Computed values

## gaseous In(SH)3⁺, doublet, cation of: tris(sulfanyl)indium
ωB97X-D3(BJ) results
zero point energy (ZPE): 0.774 eV
harmonic frequency of the softest vibrational mode: 61 cm⁻¹
highest vibrational frequency in the harmonic approximation: 2728 cm⁻¹

## pristine TiN(100), reaction [C4H9O3P]H* + MoO2Cl2 → [C4H9O3P]MoO2Cl* + HCl at a full inhibitor layer of butylphosphonic acid (bound by BuPO3H2 → PC4H10O3* + ½ H2; 5.6 per nm²), less one molecule per cell,, 1.78 nm² surface unit cell, gas-phase pressure of 10 Pa
transition-state theory on rev-vdW-DF2//r²SCAN+rVV10 results
remark: not checked against measurements; from a constrained structure, not a true saddle; the top may be a constrained point on the way into the layer; with estimated vibrations
log10 of the reverse rate constant in s⁻¹ at 400 °C: 11.5
lg of the reactive collision probability at the surface at 400 °C: -8.2

## gadolinium- and silicon-doped Pca2_1 ZrO2 with the two dopants on 6.25% and 3.12% of the cation sites respectively and 1.56% of the O sites vacant for charge compensation, fully relaxed, single Zr29Gd2SiO63 SQS
r²SCAN+rVV10 results
effective coordination number around Gd: 6.7
average bond length lav of Gd: 2.296 Å
effective coordination number around Zr: 6.5
average bond length lav of Zr: 2.139 Å
effective coordination number around Si: 4.0
average bond length lav of Si: 1.679 Å

## hydroxylated α-Al2O3(0001), with 15.3 bridging OH per nm², band of the antisymmetric C-H stretch of CH3 bonded to Si (6 modes per cell) at the reacting site after the step O-H* + SiMe3(NMe2) → O-SiMe3* + HNMe2, 1.4 nm² cell
r²SCAN+rVV10 results
remark: such values missed their lab check in r2SCAN+rVV10; the product may have lower forms
harmonic wavenumber of the lowest mode in the band: 3071 cm⁻¹
position of the band's highest-lying mode in the harmonic approximation: 3122 cm⁻¹
harmonic IR band position for out-of-plane polarization: 3083 cm⁻¹
harmonic wavenumber ν̃ probed by an in-plane electric field: 3089 cm⁻¹

## interstitial H in amorphous In-Ga-Zn oxide (In:Ga:Zn = 1:4:1), mean over sites
DD-PBE0 results
remark: a learned potential made the glass; not checked against measurements
depth of the (+1/-1) level below the conduction band edge with only the hydride included in charge state -1: -0.10 eV

## the reaction 1/2 [RhCl(PF3)2]2(g) + 3/2 Al(C2H5)3(g) → RhAl(s) + 1/2 Al(C2H5)Cl2(g) + 2 PF3(g) + 2 C2H4(g) + 2 C2H6(g)
optB88-vdW//rev-vdW-DF2 results
remark: this method missed its lab check, putting depositions too far uphill
ΔE_rxn (electronic): -1.76 eV
Gibbs free energy of reaction at 200 °C and 1 bar partial pressure of each gas: -4.95 eV
Gibbs free energy of reaction at 300 °C and 1 bar partial pressure of each gas: -5.56 eV
Gibbs free energy of reaction at 400 °C and 1 bar partial pressure of each gas: -6.15 eV

## gaseous GaCl2(AsH3), name: (arsine)dichlorogallium
binary-encounter-Bethe (BEB) theory on Hartree-Fock orbitals with an ωB97M-V threshold results
remark: not checked against measurements
maximum total electron-impact ionization cross section: 14.1 Å²
electron energy at the ionization cross section maximum: 66 eV

## gas-phase abstraction Cu(acac)2 + OH → Cu(CH3C(O)CHC(CH2)O)(acac) + H2O, acac: acetylacetonate
transition-state theory with Eckart tunneling on r²SCAN-D4//ωB97X-D3(BJ) results
remark: not checked against measurements
log10 of the high-pressure-limit rate constant (cm³ molecule⁻¹ s⁻¹) at 100 °C: -9.3
log10 of the high-pressure-limit rate constant (cm³ molecule⁻¹ s⁻¹) at 200 °C: -9.6
log10 of the high-pressure-limit rate constant (cm³ molecule⁻¹ s⁻¹) at 300 °C: -10.0
log10 of the high-pressure-limit rate constant (cm³ molecule⁻¹ s⁻¹) at 400 °C: -10.3